## LaS(100) (Fm-3m)/Tm2O3(110) (Ia-3) Schottky contact
r2SCAN+rVV10 with HSE06 band edges results
remark: this method failed a lab check: a barrier's change between two metals on one substrate; 4f levels left out
Schottky barrier to the conduction band: 1.02 eV
Schottky barrier to the valence band: 4.63 eV